Calculated properties

compound; case; method; remark; O 1s XPS binding energy shift (initial-state approximation) referenced to the mean of all O sites in the defect-free film [eV]; initial-state O 1s core-level binding energy shift relative to the same atom in the defect-free structure [eV]
amorphous InGaZnO4 (cooled at 3 K/ps); "O atom (bonded to 2 In and 1 Zn; 3.19 Å from the defect) at interstitial H (charge +1; as a hydroxyl; nearest metals Ga at 2.3 Å, Ga at 2.7 Å, In at 2.8 Å, Zn at 2.9 Å and In at 3.0 Å)"; r2SCAN; "not checked against measurements; a learned potential made the glass; includes a lasting rearrangement of the glass; without the cell's charged background, about 0.2 eV higher per unit of positive charge; with the core hole its sign may differ"; -0.54; -0.05